RbKSn8P6O24 in R3 was studied in revPBE+D3(BJ) (remark: doubtful: it includes the strain energy of another functional's geometry), where its formation energy equals -1.82 eV/atom.